low-cristobalite SiO<sub>2</sub> (101) facet terminated by single silanols at 4.9/nm², O atom (in C4H10AlO3; bonded to O and Al; accepting an H bond from O) of the adsorbed product of the step O-AlEt2* + O3 → O-AlEt(OOOEt)* (earlier: AlEt3 monomer binds at O-H and loses Et as C2H6), adsorbed at a surface density of 0.61 × 10¹⁴ per cm² | r2SCAN+rVV10 (remark: the product may have lower forms) | oxygen–oxygen bond length: 1.45 Å | length of the O–Al bond: 1.78 Å | H···A hydrogen-bond length (accepted from O): 1.62 Å | height relative to the topmost heavy atom of the surface before adsorption: 1.1 Å
Mo(110)/a-SiO<sub>2</sub>/Mo(110) (+1.8 O/nm²), Mo atom (bonded to 1 C at 1.96 Å, 1 O at 2.22 Å and 6 Mo at 2.58 to 3.31 Å; bonded to the added C; in the electrode's outer plane) at interstitial C (0.3 Å outside the electrode's outer plane) in a stack | LAK ΔSCF on r2SCAN geometries (remark: atoms' shifts narrowly missed their lab check; one small model of the interface; the stack has a lower, rebuilt form) | Mo 3d5/2 XPS peak position in binding energy (E<sub>F</sub> = 0, calibrated to one measured peak): 228.14 eV | Mo 3d core-level shift (CLS) referenced to the mean binding energy within the electrode in the absence of the defect: 0.02 eV
trivalent silicon defect bonded to three oxygen atoms near the SiO<sub>2</sub>/Si(111) interface in model 2, 1.2 Å into the amorphous SiO2 from interface 1, total charge 0, reaction: Si• + H2 → Si-H + H | HISS (remark: one path at one site in one model; the same calculation in HSE06 missed its lab check) | formation energy of the initial state from the neutral dangling bond and gas-phase H<sub>2</sub>: 0.04 eV | ΔE<sub>TS</sub> vs. DB⁰ + H<sub>2</sub>(g): 0.48 eV | energy of the final state with respect to the neutral dangling bond plus free H<sub>2</sub>: 0.25 eV | ΔE<sub>rxn</sub> (separated reactants → separated products): 0.23 eV
H-terminated Si(110) with an additional 6.4 H per nm², recoil ejection of H from the surface, PKA: outermost H with 1 H–Si bond to the surface, direction: outward normal, cell: 1.25 nm², temperature: 0 K | r2SCAN molecular dynamics (remark: this method missed its lab check on differences between elements' cohesive energies; from the kinematics of one elastic head-on hit from behind, so not a sputtering threshold) | minimum He ion energy needed to transfer the threshold recoil energy: 6.15 eV | minimum Ne ion energy needed to transfer the threshold recoil energy: 21.8 eV | minimum Ar ion energy needed to transfer the threshold recoil energy: 41.2 eV | minimum Kr ion energy needed to transfer the threshold recoil energy: 84.1 eV | minimum Xe ion energy needed to transfer the threshold recoil energy: 131 eV | minimum electron kinetic energy needed to reach the recoil threshold: 1.81 keV
amorphous In-Zn oxide (In:Zn = 1:1), In atom (bonded to 4 O; 3.00 Å from the defect) at an O vacancy holding two H (charge +2; as one H on metal and a hydroxyl; the missing O was bonded to 2 In and 2 Zn; nearest metals Zn at 1.9 Å, In at 2.1 Å, Zn at 2.6 Å, In at 3.0 Å and In at 3.6 Å) | r²SCAN (remark: not checked against measurements; a learned potential made the glass; without the cell's charged background, about 0.2 eV higher per unit of positive charge; with the core hole its sign may differ) | initial-state In 1s core-level binding energy shift relative to the In average in the defect-free film: 0.59 eV | initial-state ΔBE(In 1s) vs. the same atom without the defect: 0.18 eV
gas-phase reaction TiMe(NMe2)3 → TiMe(NMe2)2 + NMe2 | a collision-limit estimate on ωB97M(2)//PBE0-D3(BJ) (remark: not checked against measurements) | log10 of an upper bound on the high-pressure rate constant in s⁻¹ at 400 °C: -6.9
a Si vacancy near the interface of Si2N2O on Si(001), 2.3 Å into the Si from interface 1, at a site bonded to 4 Si | HSE06 (remark: one site in one model; this method missed its lab check) | isotropic Si-29 hyperfine coupling constant of the atom with the largest spin density, charge state +1: -245.5 MHz
H interstitial in 4:1:1 (In:Ga:Sn) amorphous In-Ga-Sn oxide, 155-atom model no. 6, E<sub>F</sub> = E<sub>CBM</sub>, chemical potential from ½H<sub>2</sub> | HISS (remark: a learned potential made the glass; not checked against measurements) | lowest defect formation energy over all sites, charge state +1: -1.41 eV | most-stable-site formation energy (charge -1, only hydridic H counted at -1): 0.73 eV
a-In<sub>2</sub>O<sub>3</sub>, O atom (bonded to 4 In; 3.85 Å from the defect) at an O vacancy holding one H (charge -1; as H on metal; the missing O was bonded to 4 In; nearest metals In at 1.9 Å, In at 2.2 Å, In at 2.4 Å, In at 2.4 Å and In at 3.4 Å) | r²SCAN (remark: not checked against measurements; a learned potential made the glass; it may ionize in a larger cell; metals trap two of the electrons, and in HSE06 such forms are almost never as stable as charge +1; includes a lasting rearrangement of the glass; without the cell's charged background, about 0.2 eV higher per unit of positive charge; with the core hole its sign may differ) | initial-state O 1s core-level binding energy shift relative to the O average in the defect-free film: -0.47 eV | initial-state ΔBE(O 1s) vs. the same atom without the defect: 0.21 eV
CoSi (P2<sub>1</sub>3), freestanding (111) thin film (t = 0.76 nm), 12-layer film with dissimilar terminations: Co on top, cut 0.71 Å above the Si layer below it, 3 F/nm² ordered on the top surface, at 300 K with current in the [10-1] direction | PBEsol on rescaled r2SCAN geometries (remark: not checked against measurements; functionals differ widely on its moments) | ballistic Landauer conductance per unit width at μ − E<sub>F</sub> = -0.2 eV: 3.26 G₀/nm | ballistic Landauer conductance per unit width at μ − E<sub>F</sub> = -0.1 eV: 3.58 G₀/nm | ballistic Landauer conductance per unit width at μ − E<sub>F</sub> = +0.1 eV: 2.60 G₀/nm | ballistic Landauer conductance per unit width at μ − E<sub>F</sub> = +0.2 eV: 2.69 G₀/nm
α-Al<sub>2</sub>O<sub>3</sub>, v<sub>Al</sub>–Hf<sub>Al</sub> pair, charge +1, spin 3/2, about C1 symmetry, nucleus: O with 3 Al at 1.84 to 2.00 Å, 3.06 Å from the atom with the most spin | r2SCAN on HSE06 geometries (remark: the ground state is unsure; in a test radical the isotropic part was over 25% off the all-electron value) | ¹⁷O isotropic hyperfine coupling constant: -28.7 MHz | ¹⁷O anisotropic HFCC A<sub>aniso</sub> (A∥ = A<sub>iso</sub> + 2A_aniso): -35.1 MHz
(0001) surface of β-Si<sub>3</sub>N<sub>4</sub> bearing 6.0 NH<sub>2</sub> and 6.0 NH per square nanometer, band of the Si-N stretch of NH2 bonded to Si (mixed with the motion of the slab's own bonds; rock of NH2 bonded to Si; 7 modes per cell) at the reacting site after the step N-MoF5* + NH3 → N-MoF4(NH2)* + HF (earlier: MoF6 binds at N-H and loses F as HF; one surface proton had also moved), in-plane cell area of 1.5 nm² | r2SCAN+rVV10 (remark: such values missed their lab check in r2SCAN+rVV10; the product may have lower forms) | harmonic vibrational frequency (intensity-weighted average): 883 cm^-1 | ω<sub>harm</sub> (D in place of H): 824 cm^-1